Computed values

Formula, Space group, Case, Method, Remark, Result
α-cristobalite SiO2(101) with 2.4 OSiMe3 and 2.4 OH per nm², -, "O atom (in C5H8O2; bonded to H and C; donating an H bond to O) of reacted acetylacetone (enol) (turned into C6H11O2 (with CH3 from the slab, on Si)), coverage 0.61 per nm²", PBEsol ΔSCF on r²SCAN+rVV10 geometries, not checked against measurements; one of several forms of this termination; other products may be lower, core-level O 1s binding-energy shift (relative to O bonded to H and C in gaseous Hacac) -1.53 eV
zinc-blende GaAs, F-43m, "O on As's site next to Si on As's site, charge 0, atom: O with 3 Ga at 2.02 Å, part of the defect", HSE06 ΔSCF on r²SCAN geometries, such values missed their lab check; one k-point can split like atoms by about 0.3 eV, O 1s XPS chemical shift vs. O on the As site (q = +1) -0.20 eV
amorphous InGaZnO4 (a-InGaZnO4), -, "O atom (neighbours Zn at 2.02 Å (which has 4 O), In at 2.13 Å (5 O), In at 2.14 Å (6 O), In at 2.27 Å (6 O)), quenched sample no. 2, free of defects", r²SCAN ΔSCF, not checked against measurements; a learned potential made the glass, O 1s core-level binding energy shift relative to the O average in the defect-free film 0.21 eV
clean Rh(111), -, "O atom (in H2O; bonded to 2 H, and to Rh of the surface) of reacted H2O2 (split into O (on Rh) and H2O (on Rh)), adsorbate coverage of 1.01 per nm²", r²SCAN ΔSCF on r²SCAN+rVV10 geometries, not checked against measurements; other products may be lower, "O 1s XPS chemical shift with respect to O bonded to H and O in H2O2 gas, with the work function of the surface before adsorption added -2.58 eV; initial-state part of the O 1s shift (relative to O bonded to H and O in gaseous H2O2, after adding the adsorbate-free surface's work function) 0.64 eV; final-state (screening) part of the O 1s shift (relative to O bonded to H and O in gaseous H2O2, after adding the adsorbate-free surface's work function) -3.22 eV"
baddeleyite (ZrO2), -, "As_Zr, charge +1, atom: O with 3 Zr at 2.05 to 2.11 Å, 3.0 Å from the defect", PBEsol ΔSCF on r²SCAN geometries, such values missed their lab check, oxygen 1s core-electron binding energy minus its value at the same site in the defect-free lattice -0.47 eV; O 1s XPS chemical shift vs. the mean of all oxygen sites in the defect-free crystal -0.24 eV
bare Ru(0001), -, "O atom (in O3Ru; bonded to Ru) of the adsorbed product of the step RuO4 → RuO3* + O*, coverage 0.99 per nm²", PBEsol ΔSCF on r²SCAN+rVV10 geometries, not checked against measurements; the product may have lower forms, "chemical shift of the oxygen 1s binding energy relative to oxygen bonded to ruthenium in RuO4 vapour, corrected by adding the work function of the adsorbate-free surface -4.56 eV"
SiO2/Si(001) (model 4), -, O atom (bonded to 3 Si at 1.74 to 1.83 Å; 1.8 Å from the defect's centre; 6.1 Å into the amorphous SiO2 from the interface) at a Si dangling bond (backed by three O) (charge +1; 4.3 Å into the amorphous SiO2 from the interface) in a stack, r²SCAN ΔSCF on HSE06 geometries, atoms' shifts narrowly missed their lab check; one small model of the interface; a final state kept from drawing electrons into an empty level, defect-induced shift in the O 1s binding energy of the same atom 2.90 eV
Si(001)–Al2O3 interface, -, O atom (bonded to 1 Si at 1.61 Å and 1 Al at 1.74 Å with an angle of 168°; 3.3 Å from the defect's centre; 1.2 Å into the amorphous Al2O3 from the interface) at a Si dangling bond (backed by three Si) (charge 0; spin moment 1 μB; 0.6 Å into the Si from the interface) in a stack, HSE06 ΔSCF, atoms' shifts narrowly missed their lab check; one small model of the interface; the mean of any spin-split line, ΔEB(O 1s) referenced to the average line position inside the a-Al2O3 layer without the defect -1.07 eV